According to DFT-r2SCAN, heavily doped ZnSe (F-43m) with 3.12% substitution of Se by Sb ([Sb] = 6.9×10²⁰ cm⁻³) (periodic array of neutral dopants, at the undoped r2SCAN lattice, a competing form, site symmetry 3m) (remark: not checked against measurements) has an energy relative to the preferred form with site symmetry -43m of -0.03 eV, a mean nearest-neighbor distance of Sb of 2.579 Å, a shortest nearest-neighbor distance of Sb of 2.538 Å, a longest nearest-neighbor distance of Sb of 2.700 Å, a displacement of Sb from the lattice site of 0.04 Å and a magnetic moment per dopant of 1 μB.